Computed values

r2SCAN ΔSCF on r2SCAN+rVV10 geometries run on amorphous Al2O3 with 7.2 OH per nm², surface O atom (bonded to H and 2 Al; donating an H bond to O; 2.5 Å below the adsorbate-free surface's top heavy atom) beside intact adsorbed SiH2Cl2, coverage 0.90 per nm² (remark: its lab check passed, but had no case like this; one small patch, and a learned potential made the glass; the surface is metastable, as it has a lower form; a bond of the surface opens) finished: O 1s XPS binding energy referred to the vacuum level of the surface before adsorption and calibrated to a single measured peak = 537.97 eV, ΔEB(O 1s) relative to the substrate line = 1.94 eV, O 1s core-level shift excluding final-state screening, relative to the same line of the substrate = 1.42 eV, final-state contribution to the O 1s core-level shift relative to the substrate peak = 0.52 eV
r2SCAN ΔSCF on r2SCAN+rVV10 geometries run on hydroxylated monoclinic HfO2(-111) surface (2.3 terminal OH/nm², 2.3 bridging OH/nm²), surface O atom (bonded to 3 Hf, and to Hf of the adsorbate; 1.0 Å below the adsorbate-free surface's top heavy atom) beside the adsorbed product of the step O-H* + O-Hf(NEtMe)3* → (O)2Hf(NEtMe)2* + HNEtMe (earlier: Hf(NEtMe)4 binds at O-H and loses NEtMe as HNEtMe), coverage 0.76 × 10¹⁴ cm⁻² (remark: its lab check passed, but had no case like this; the product may have lower forms) finished: O 1s XPS binding energy referred to the vacuum level of the surface before adsorption and calibrated to a single measured peak = 535.25 eV, ΔEB(O 1s) relative to the substrate line = 0.05 eV, O 1s core-level shift excluding final-state screening, relative to the same line of the substrate = 0.13 eV, final-state contribution to the O 1s core-level shift relative to the substrate peak = -0.08 eV
r2SCAN ΔSCF on r2SCAN+rVV10 geometries run on amorphous SiO2 surface at a coverage of 4.1 Si-CH3 groups per nm², O atom (in CO2; bonded to C, and to Si of the surface) of reacted CO2 (turned into C2H3O2 (with CH3 from the slab, on Si)), coverage 0.69 × 10¹⁴ cm⁻² (remark: its lab check passed, but had no case like this; one small patch, and a learned potential made the glass; other products may be lower) finished: O 1s XPS binding energy referred to the vacuum level of the surface before adsorption and calibrated to a single measured peak = 537.92 eV, ΔEB(O 1s) relative to the substrate line = 0.59 eV, O 1s core-level shift excluding final-state screening, relative to the same line of the substrate = 0.56 eV, final-state contribution to the O 1s core-level shift relative to the substrate peak = 0.03 eV